Crystal	Symmetry	System	Functional	Remark	Result	experimental value
the gas-phase dissociative electron attachment e⁻ + W(CO)4(SMe2) → W(CO)4⁻ + Me2S	-	-	ωB97M-V//ωB97X-D3(BJ)	not checked against measurements	reaction threshold energy from thermochemistry at 0 K -0.18 eV	-
amorphous Al2O3 with 7.2 F per nm²	-	reaction Al(C2H5)* + F* + Zn(C2H5)2(g) → Al(C2H5)2* + ZnF(C2H5)(g) at a top Al atom (originally bonded to 2 O and 2 F), 1.11 nm² cell	r2SCAN+rVV10	not checked against measurements; a state may be metastable; one patch of a glass that a learned potential made; the surface is metastable, as it has a lower form	energy change on ligand uptake 1.18 eV	-
transition state for the gas-phase silylation reaction SiHCl3 + SiH2Cl2 → SiHCl2SiHCl2 + HCl	-	on the singlet potential energy surface	ωB97X-D3(BJ)	-	breaking Si–Cl bond length 2.51 Å; MBO(Si–Cl) for the breaking bond 0.55; breaking H–Si bond length 1.78 Å; MBO(H–Si) for the breaking bond 0.30; forming-bond distance r(Si–Si) 2.59 Å; Mayer bond order (MBO) of the Si–Si bond being formed 0.51	-
GeO2 on Ge(110)	-	mean line of the regular O atoms inside the amorphous GeO2 in a stack	PBEsol ΔSCF on HSE06 geometries	one small model of the interface	O 1s core-level binding energy referenced to the Ge VBM, calibrated against one measured line 531.68 eV	-
Hacac adsorbed on Al/Ir-terminated IrAl(110)	-	Hacac: acetylacetone (enol)	detailed balance with unit sticking on rev-vdW-DF2	this method missed its lab check on binding energies	log₁₀ of the desorption rate coefficient in s⁻¹ at 200 °C 4.3; log₁₀ of the desorption rate coefficient in s⁻¹ at 300 °C 7.0; log₁₀ of the desorption rate coefficient in s⁻¹ at 400 °C 8.8	-
WSi2	I4/mmm	(102) surface, outer planes as cut: Si/Si/W/Si at depths of 0.0/0.4/0.8/1.2 Å, axes: 3.2 × 3.2 × 7.9 Å	rev-vdW-DF2	not checked against measurements	vacuum work function 5.19 eV	WSi2 (I4/mmm): work function = 4.7 eV (approximate mid-value of reported values)
non-crystalline InGaZnO4	-	In atom (neighbours O at 2.08, 2.10, 2.14, 2.17 and 2.20 Å; nearest metal Ga at 3.04 Å; 5.9 Å from the defect) at an O vacancy holding one H (charge 0; as H on metal; the missing O was bonded to 1 In, 1 Ga and 1 Zn; nearest metals Ga at 1.8 Å, In at 2.0 Å, Zn at 2.5 Å, Zn at 2.8 Å and Ga at 3.6 Å)	r2SCAN meta-GGA	a learned potential made the glass; it may ionize in a larger cell; this form is never the stable one in HSE06	integrated s spin density within the atom's PAW sphere 0.004 electrons; p-projected spin density integrated over the atomic PAW sphere 0.001 electrons; d component of the site-projected spin magnetisation (PAW sphere) 0.000 electrons	-
bare Ru(0001) surface	-	band of the skeletal bend at C bonded to two C and N (mixed with the skeletal bend at CH bonded to two C and Ru; the highest in wavenumber of 3 such; one mode per cell) at the reacting site after the step aniline → NHPh* + H* (aniline dissociates at a bond to H), computational cell 1.0 nm² in area	rev-vdW-DF2	not checked against measurements; the product may have lower forms	IR intensity per cell from the dynamic dipole normal to the surface 0.0 km/mol	-